compound	space group	case	method	remark	result
amorphous In-Ga-Zn-O (In:Ga:Zn = 1:2:1)	-	Ga atom (with a share of the trapped electrons; neighbours O at 1.91, 1.92 and 1.95 Å; nearest metal In at 2.67 Å; 1.71 Å from the defect) at an O vacancy with one H 3.5 Å away (charge -1; as H on metal; the missing O was bonded to 1 In and 2 Ga; the metals nearest to the vacant site are In at 1.5 Å, Ga at 1.7 Å, In at 2.6 Å, Ga at 2.9 Å and Ga at 3.2 Å)	LAK on r2SCAN geometries	such values missed their lab check; a learned potential made the glass; metals trap two of the electrons, and in HSE06 such forms are almost never as stable as charge +1; the sign means little, as η is near 1	quadrupole coupling C_Q of ⁷¹Ga 26.9 MHz; field-gradient asymmetry η 0.90
HfSiO4	I4_1/amd, tetragonal	Al replacing Si next to P replacing Si (Al_Si–P_Si), charge 0, atom: Al with 4 O at 1.72 to 1.73 Å, part of the defect	PBEsol ΔSCF on r2SCAN geometries	such values missed their lab check, which had only other elements	core-level Al 2p binding-energy shift (relative to Al on Si's site at charge -1) 0.28 eV